DFT-LDA gives orthorhombic Au1 Bi1 F4 (space group Cmmm) (remark: doubtful: it relaxed to a cell whose proportions differ from the given one's by over 8%) an E_form of -1.63 eV atom⁻¹.